First-principles data

Task: estimate the BEEF-vdW result for WZnAl2 (I-4m2).
Answer: C33 286.7 GPa, C44 105.4 GPa, Poisson's ratio ν_H in the Hill approximation 0.214, longitudinal sound speed in the polycrystalline material 5.808 km/s, S-wave velocity of the polycrystalline material 3.502 km/s and Debye temperature Θ_D from the average sound velocity 468.5 K

Q: What does hybrid DFT (HSE06) give for Lu₆MoO₁₂ (R3̄) (lattice parameters set to Sc₆MoO₁₂ values)?
A: The C33 is 425.2 GPa, the C44 is 94.58 GPa, the Poisson's ratio ν_H in the Hill approximation is 0.346, the longitudinal sound speed in the polycrystalline material is 6.170 km/s, the S-wave velocity of the polycrystalline material is 2.992 km/s and the Debye temperature Θ_D from the average sound velocity is 446.8 K.

Q: What does DFT (r2SCAN) give for K₂HgGeSe₄ (I4̄2m)?
A: The C33 is 73.63 GPa, the C44 is 8.69 GPa, the Poisson's ratio ν_H in the Hill approximation is 0.279, the longitudinal sound speed in the polycrystalline material is 2.872 km/s, the S-wave velocity of the polycrystalline material is 1.590 km/s and the Debye temperature Θ_D from the average sound velocity is 173.6 K.

Task: estimate the DFT (PBEsol) result for LuGaF₆ (R3̄).
Answer: C33 63.62 GPa, C44 33.35 GPa, longitudinal sound speed in the polycrystalline material 2.939 km/s, S-wave velocity of the polycrystalline material 2.184 km/s and Debye temperature Θ_D from the average sound velocity 283.1 K

Task: estimate the DFT (PBEsol) result for TiAu2Ga (P4/mmm).
Answer: C33 151.8 GPa, C44 -3.19 GPa and maximum local spin moment 0.622 μ_B

Task: estimate the DFT (PBEsol) result for Li2BaSnO4 (I-42m).
Answer: C33 99.39 GPa, C44 25.27 GPa, Poisson's ratio ν_H in the Hill approximation 0.315, longitudinal sound speed in the polycrystalline material 4.820 km/s, S-wave velocity of the polycrystalline material 2.505 km/s and Debye temperature Θ_D from the average sound velocity 348.1 K

Q: What does DFT (r2SCAN) give for MgTe (I4/m)?
A: The C33 is 93.70 GPa, the C44 is 6.35 GPa, the Poisson's ratio ν_H in the Hill approximation is 0.381, the longitudinal sound speed in the polycrystalline material is 3.401 km/s, the S-wave velocity of the polycrystalline material is 1.489 km/s and the Debye temperature Θ_D from the average sound velocity is 158.6 K.

Q: What does DFT (r2SCAN) give for TaGeSe₂ (P6₃/mmc)?
A: The C33 is 178.5 GPa, the C44 is 14.16 GPa, the Poisson's ratio ν_H in the Hill approximation is 0.293, the longitudinal sound speed in the polycrystalline material is 3.842 km/s, the S-wave velocity of the polycrystalline material is 2.079 km/s and the Debye temperature Θ_D from the average sound velocity is 246.1 K.

Q: What does N12 give for BaWPO₆ (P312)?
A: The C33 is 133.5 GPa, the C44 is 34.34 GPa, the Poisson's ratio ν_H in the Hill approximation is 0.319, the longitudinal sound speed in the polycrystalline material is 5.448 km/s, the S-wave velocity of the polycrystalline material is 2.810 km/s and the Debye temperature Θ_D from the average sound velocity is 393.3 K.

Q: What does hybrid DFT (HSE06) give for Cs2MgH4 (I4/mmm)?
A: The C33 is 22.07 GPa, the C44 is 7.18 GPa, the Poisson's ratio ν_H in the Hill approximation is 0.194, the longitudinal sound speed in the polycrystalline material is 2.942 km/s, the S-wave velocity of the polycrystalline material is 1.813 km/s and the Debye temperature Θ_D from the average sound velocity is 220.2 K.

Task: estimate the DFT (PBEsol) result for NiMo₈ (I4/mmm).
Answer: C33 412.4 GPa, C44 87.00 GPa, Poisson's ratio ν_H in the Hill approximation 0.353, longitudinal sound speed in the polycrystalline material 6.116 km/s, S-wave velocity of the polycrystalline material 2.918 km/s and Debye temperature Θ_D from the average sound velocity 397.3 K

Q: What does HSE06+D3(BJ) give for W₂NbS₅Te (P3m1)?
A: The C33 is 89.96 GPa, the C44 is 27.08 GPa and the Poisson's ratio ν_H in the Hill approximation is 0.211.